Calculated properties

r2SCAN+rVV10 gives the reaction Zr-O + H2O → Zr-OH + H-O of one molecule with one Zr-O bond in amorphous Zr2Al2O7 (at one 2.18 Å bond picked for a low transition state, with the attacked Zr bonded to 6 O, and the leaving O to 3 Zr at angles of 104° and 133° to the bond) (remark: a learned potential made the glass; other bonds change too) a zero-point correction ΔE_ZPE for the intact molecule adjacent to the bond before reaction (vs. isolated molecule and pristine glass) of 0.10 eV.
r2SCAN+rVV10 predicts that the reaction Si-H + HBr → Si-Br + H2 of one molecule with one Si-H bond in hydrogenated amorphous silicon carbonitride (SiCN:H) with 39% H (modelled as Si36N22C28H54) (at one 1.47 Å bond picked as typical, with the attacked Si bonded to 1 H and 3 N, and the leaving H to 1 Si) (remark: the glass is a bond-switching model) has a zero-point correction ΔE_ZPE for the intact molecule adjacent to the bond before reaction (vs. isolated molecule and pristine glass) of 0.04 eV, a ΔE_ZPE at the TS (vs. free gas + empty glass) of 0.01 eV and a zero-point energy correction to the energy of reaction (from the gas-phase molecule and the empty glass, with the by-product released as free gas) of -0.11 eV.
r2SCAN+rVV10 gives the reaction P-O + H2O → P-OH + H-O of one molecule with one P-O bond in BPSG (Si28B6P4O75 model, Si:B:P = 14:3:2) (single site picked for low TS energy, d(P–O) = 1.57 Å, attacked P coordination 4 O, leaving O coordination 1 P + 1 Si, ∠P–O–Si = 128°) (remark: the glass is a bond-switching model) a zero-point correction ΔE_ZPE for the intact molecule adjacent to the bond before reaction (vs. isolated molecule and pristine glass) of 0.10 eV and a ZPE correction to the reaction energy (from the gas-phase molecule and pristine glass) of 0.10 eV.
r2SCAN+rVV10 predicts that the reaction Si-O + HBr → Si-Br + H-O of one molecule with one Si-O bond in methylated silica glass (SiCOH) with three Si atoms for every two methyl groups (simulation cell Si27C18O45H54) (one 1.64 Å bond chosen for a low-energy final state, first coordination shell 3 O + 1 C around the attacked Si and 2 Si around the leaving O, whose bond angle is 134°) (remark: the glass is a bond-switching model) has a zero-point correction ΔE_ZPE for the intact molecule adjacent to the bond before reaction (vs. isolated molecule and pristine glass) of 0.05 eV and a ZPE correction to the reaction energy (from the gas-phase molecule and pristine glass) of 0.12 eV.
r2SCAN+rVV10 gives the reaction Si-H + HBr → Si-Br + H2 of one molecule with one Si-H bond in a-SiN:H with 20 at.% H (Si44N62H26 model) (single site chosen for low TS energy, bond length: 1.48 Å, attacked Si coordination: H 1.48 Å, N 1.72 Å, N 1.73 Å, N 1.75 Å, leaving H coordination: 1 Si) (remark: the glass is a bond-switching model) a zero-point correction ΔE_ZPE for the intact molecule adjacent to the bond before reaction (vs. isolated molecule and pristine glass) of 0.05 eV, a ΔE_ZPE at the TS (vs. free gas + empty glass) of -0.01 eV and a zero-point energy correction to the energy of reaction (from the gas-phase molecule and the empty glass, with the by-product released as free gas) of -0.10 eV.
r2SCAN+rVV10 predicts that the reaction Hf-N + NH3 → Hf-NH2 + H-N of one molecule with one Hf-N bond in a-Hf2Si2O5N2 (one typical bond, r = 2.33 Å, θ(Hf–N–X) = 90°/101°/114°, nearest neighbors of attacked Hf: 6 O and 1 N, of leaving N: 1 Si and 3 Hf) (remark: a learned potential made the glass; other bonds change too; includes a lasting rearrangement of the glass) has a zero-point correction ΔE_ZPE for the intact molecule adjacent to the bond before reaction (vs. isolated molecule and pristine glass) of 0.15 eV, a ΔE_ZPE at the TS (vs. free gas + empty glass) of 0.02 eV and a ZPE correction to the reaction energy (from the gas-phase molecule and pristine glass) of 0.12 eV.
r2SCAN+rVV10 predicts that the reaction Hf-O + H2 → Hf-H + H-O of one molecule with one Hf-O bond in amorphous HfSiO4 (at one 1.94 Å bond picked for a low transition state and for a low product, with the attacked Hf bonded to 7 O, and the leaving O to 2 Hf at an angle of 122° to the bond) (remark: a learned potential made the glass; other bonds change too) has a zero-point correction ΔE_ZPE for the intact molecule adjacent to the bond before reaction (vs. isolated molecule and pristine glass) of 0.18 eV.
r2SCAN+rVV10 gives the reaction Si-F + H2 → Si-H + HF of one molecule with one Si-F bond in 7 at.% F-doped silica glass (SiOF) modeled as Si36F8O68 (single site chosen for low TS energy, bond length: 1.59 Å, attacked Si coordination: F 1.59 Å, O 1.60 Å, O 1.60 Å, O 1.62 Å, leaving F coordination: 1 Si) (remark: the glass is a bond-switching model) a zero-point correction ΔE_ZPE for the intact molecule adjacent to the bond before reaction (vs. isolated molecule and pristine glass) of 0.03 eV, a ΔE_ZPE at the TS (vs. free gas + empty glass) of 0.13 eV and a zero-point energy correction to the energy of reaction (from the gas-phase molecule and the empty glass, with the by-product released as free gas) of 0.15 eV.
r2SCAN+rVV10 predicts that the reaction Si-O + H2O → Si-OH + H-O of one molecule with one Si-O bond in amorphous SiO2 with one OH group per six Si atoms (Si36O75H6 model) (for cleavage of one 1.63 Å bond selected for a low transition-state energy, where the attacked Si has 4 O neighbors and the departing O has 2 Si neighbors, with an Si–O–Si angle of 138°) (remark: the glass is a bond-switching model) has a zero-point correction ΔE_ZPE for the intact molecule adjacent to the bond before reaction (vs. isolated molecule and pristine glass) of 0.07 eV, a ΔE_ZPE at the TS (vs. free gas + empty glass) of 0.00 eV and a ZPE correction to the reaction energy (from the gas-phase molecule and pristine glass) of 0.10 eV.
r2SCAN+rVV10 gives the reaction Ta-O + H2 → Ta-H + H-O of one molecule with one Ta-O bond in amorphous Ta2O5 (at one 1.92 Å bond picked for a low transition state, with the attacked Ta bonded to 5 O, and the leaving O to 2 Ta at an angle of 132° to the bond) (remark: a learned potential made the glass) a zero-point correction ΔE_ZPE for the intact molecule adjacent to the bond before reaction (vs. isolated molecule and pristine glass) of 0.18 eV.
r2SCAN+rVV10 predicts that the reaction Si-O + HCl → Si-Cl + H-O of one molecule with one Si-O bond in CH2-bridged OSG (SiCOH) with CH2 at 25% of the bridging sites (modeled as Si32C16O48H32) (single typical site: bond length 1.62 Å, Si under attack with 4 O neighbors, departing O with 2 Si neighbors and a bond angle of 144°) (remark: the glass is a bond-switching model) has a zero-point correction ΔE_ZPE for the intact molecule adjacent to the bond before reaction (vs. isolated molecule and pristine glass) of 0.05 eV.
r2SCAN+rVV10 predicts that the reaction Si-N + NH3 → Si-NH2 + H-N of one molecule with one Si-N bond in Si-rich a-SiN:H with 13 at.% H (Si52N56H16 model) (at one 1.83 Å bond picked for a low product, with the attacked Si bonded to 3 N and 1 Si, and the leaving N to 3 Si at angles of 114° and 125° to the bond) (remark: the glass is a bond-switching model) has a zero-point correction ΔE_ZPE for the intact molecule adjacent to the bond before reaction (vs. isolated molecule and pristine glass) of 0.16 eV, a ΔE_ZPE at the TS (vs. free gas + empty glass) of 0.06 eV and a ZPE correction to the reaction energy (from the gas-phase molecule and pristine glass) of 0.11 eV.
r2SCAN+rVV10 gives the reaction Si-Si + NH3 → Si-NH2 + H-Si of one molecule with one Si-Si bond in hydrogenated amorphous silicon carbide (SiC:H) with 42% H (modelled as Si40C44H60) (at one 2.33 Å bond picked as typical, with the attacked Si bonded to 1 H, 1 C and 2 Si, and the leaving Si to 3 C and 1 Si at angles of 99°, 103° and 114° to the bond) (remark: the glass is a bond-switching model; other bonds change too) a zero-point correction ΔE_ZPE for the intact molecule adjacent to the bond before reaction (vs. isolated molecule and pristine glass) of 0.05 eV and a ZPE correction to the reaction energy (from the gas-phase molecule and pristine glass) of 0.04 eV.
r2SCAN+rVV10 gives the reaction Si-O + H2O → Si-OH + H-O of one molecule with one Si-O bond in amorphous SiOₓ with x = 1.5 (modelled as Si44O66) (at one 1.64 Å bond picked as typical, with the attacked Si bonded to 4 O, and the leaving O to 2 Si at an angle of 124° to the bond) (remark: the glass is a bond-switching model) a zero-point correction ΔE_ZPE for the intact molecule adjacent to the bond before reaction (vs. isolated molecule and pristine glass) of 0.08 eV and a ZPE correction to the reaction energy (from the gas-phase molecule and pristine glass) of 0.12 eV.
r2SCAN+rVV10 gives the reaction Ti-O + H2 → Ti-H + H-O of one molecule with one Ti-O bond in a-TiO2 (one representative bond of length 2.22 Å between the attacked Ti (bound to 6 O) and the departing O (bound to 4 Ti, at 101°, 109° and 141° to the bond)) (remark: a learned potential made the glass; includes a lasting rearrangement of the glass) a zero-point correction ΔE_ZPE for the intact molecule adjacent to the bond before reaction (vs. isolated molecule and pristine glass) of 0.17 eV.
r2SCAN+rVV10 gives the reaction Si-N + NH3 → Si-NH2 + H-N of one molecule with one Si-N bond in amorphous SiOCN network in which 11% of the atoms are hydrogen (simulation cell Si40O40N18C10H14) (at one 1.75 Å bond picked for a low transition state and for a low product, with the attacked Si bonded to 2 O and 2 N, and the leaving N to 3 Si at angles of 125° and 126° to the bond) (remark: the glass is a bond-switching model) a zero-point correction ΔE_ZPE for the intact molecule adjacent to the bond before reaction (vs. isolated molecule and pristine glass) of 0.05 eV, a ΔE_ZPE at the TS (vs. free gas + empty glass) of 0.02 eV and a ZPE correction to the reaction energy (from the gas-phase molecule and pristine glass) of 0.08 eV.